Computed values

Q: What does MS2 give for Fe6PtCo (P4/mmm) (-3% biaxial strain in the (110) plane)?
A: The N(E) within ~0.2 eV of EF is 0.475 states/eV per atom, the spin polarization near EF is -34.16 % and the largest atomic spin magnetic moment is 2.807 μB.

Task: estimate the DFT (PBEsol) result for a 2D sheet of RhO2.
Answer: N(E) within ~0.2 eV of EF 0.942 states/eV per atom

Task: estimate the DFT (PBEsol) result for hcp Rh (P63/mmc).
Answer: N(E) within ~0.2 eV of EF 1.715 states/eV per atom

Experimentally, ZrN (Fm-3m) has a formation enthalpy of -365.5 kJ/mol, or -1.894 eV/atom (B1).
Q: What does DFT (PBE) give for rock-salt ZrN (Fm-3m, #225)?
A: The E_f is -1.8 eV per atom.